Calculated properties

CdHg$_{2}$Se$_{3}$(010) surface [Cc, #9], 6.5 Å slab by DFT (LDA) (remark: doubtful: it includes the strain energy of another functional's geometry) -> γ$_{surf}$ 0.5 J m⁻²